First-principles data

Q: What does HISS give for a freestanding sheet of ScLuS$_{2}$Br$_{2}$?
A: The E$_{vac}$ − E$_{CBM}$ is 3.97 eV.

Task: estimate the mBEEF result for the (11-20) surface of ScSb (P63/mmc) (8.2 Å film).
Answer: E$_{vac}$ − E$_{CBM}$ 4.45 eV

Q: What does BEEF-vdW give for NiRhP(100) (P4/nmm, #129) (5.2 Å slab)?
A: The E$_{vac}$ − E$_{CBM}$ is 5.13 eV.

Task: estimate the r2SCAN+D4 result for alpha-ThCl$_{4}$(100) (9.7 Å slab).
Answer: E$_{vac}$ − E$_{CBM}$ 4.28 eV

Q: What does HSE06 give for CdPb$_{2}$SSe$_{2}$(110) (I4mm, #107) (11.9 Å slab)?
A: The E$_{vac}$ − E$_{CBM}$ is 3.65 eV.

Q: What does HSE12s give for Au$_{2}$Ca$_{2}$PSb(11$\bar{2}$0) (P3m1, #156) (8.9 Å slab) (remark: doubtful: this k-mesh is coarse for a metal)?
A: The E$_{vac}$ − E$_{CBM}$ is 2.98 eV.

Task: estimate the N12 result for the (100) surface of Ag2CdGeS4 (I-42m) (13.9 Å film).
Answer: E$_{vac}$ − E$_{CBM}$ 5.11 eV

Q: What does MGGAC give for the (110) surface of MgC2 (P42/mnm) (13.9 Å film)?
A: The E$_{vac}$ − E$_{CBM}$ is 3.84 eV.